{"formula": "GeAsSe", "sg": "Pnna", "case": "at 300 K", "xc": "r²SCAN+rVV10", "median speed of the phonons responsible for heat conduction along the hardest heat-flow direction [km/s]": 1.2, "median phonon scattering time for heat-carrying modes in the direction of poorest heat conduction [ps]": 49}
{"formula": "Sc4BCl6", "sg": "Pbam", "case": "at 300 K", "xc": "r²SCAN", "median speed of the phonons responsible for heat conduction along the easiest heat-flow direction [km/s]": 2.3, "median heat-carrier lifetime in the most thermally conductive direction [ps]": 8.0}